P6/mmm Li3N(10-10)/I41/a BaWO4(112) interface by r2SCAN+rVV10 => work of interfacial separation 0.695 J m-2, minimum interfacial distance 1.90 angstrom, interface dipole barrier -0.409 eV
Cmcm YGe3(010)/F-43m CdS(110) interface by r2SCAN+rVV10 (remark: this method failed a lab check: work of separation) => work of interfacial separation 1.46 J m-2
P63/mmc Zr(0001)/P63/mmc Hf(0001) interface by r2SCAN+rVV10 => work of interfacial separation 4.14 J m-2, minimum interfacial distance 3.14 angstrom, work function of Zr minus that of Hf -0.204 eV
Cmmm Ta5B6(111)/P63/mmc SrAgP(10-10) interface by r2SCAN+rVV10 (remark: this method failed a lab check: work of separation) => work of interfacial separation 2.27 J m-2
F-43m ZnTe(110)/Pnma BaCeO3(001) interface by r2SCAN+rVV10 => work of interfacial separation 1.09 J m-2, minimum interfacial distance 1.93 angstrom, interface dipole barrier 1.59 eV
Fd-3m Si(100)/R-3m KLaO2(10-14) interface by r2SCAN+rVV10 => work of interfacial separation 1.74 J m-2, minimum interfacial distance 1.76 angstrom, interface dipole barrier 4.60 eV
P31c Si3N4(10-10) on R-3m TlBiS2(01-12) by r2SCAN+rVV10 => work of interfacial separation 1.36 J m-2, minimum interfacial distance 1.73 angstrom, interface dipole barrier 0.132 eV
Fdd2 PtF4(110)/Fd-3m Si(111) interface by r2SCAN+rVV10 => work of interfacial separation 3.49 J m-2, minimum interfacial distance 1.59 angstrom, interface dipole barrier 3.41 eV
P4/nmm ZrS(001)/Fm-3m TiC(100) interface by r2SCAN+rVV10 => work of interfacial separation 0.894 J m-2, minimum interfacial distance 2.13 angstrom, work function of ZrS minus that of TiC -0.987 eV
Sn(100) on a N-terminated MoN(11−20) substrate by r2SCAN+rVV10 => work of separation (WoS) 0.830 J m-2, min(W_sep, 2γ_metal) 0.828 J m-2, contact angle 66.8 degrees, interfacial distance 2.16 angstrom
P4132 Ta3Al2C(100)/P-3m1 Hf2N2S(01-11) interface by r2SCAN+rVV10 (remark: this method failed a lab check: work of separation) => work of interfacial separation 2.31 J m-2
Im-3m Li(111)/P-3m1 TiTe2(0001) interface by r2SCAN+rVV10 => work of interfacial separation 1.33 J m-2, minimum interfacial distance 2.52 angstrom, work function of Li minus that of TiTe2 -2.15 eV